{"compound": "perovskite-phase SrHfO3 with Mg occupying 1 of the Hf sites and La occupying 2 of the Sr sites in 8 formula units", "system": "most favorable arrangement found, cell and ions relaxed, space group P1, referred to pseudo-cubic axes a ≤ b ≤ c", "method": "r2SCAN+rVV10", "remark": "this method missed its lab check", "soft TO mode frequency for E ∥ b [cm⁻¹]": 235, "soft-mode wavenumber along c [cm⁻¹]": 149, "soft-mode fraction of the ionic dielectric constant along a": 0.18, "fraction of the b-axis ionic permittivity due to the soft mode": 0.13, "fraction of the c-axis ionic permittivity due to the soft mode": 0.14}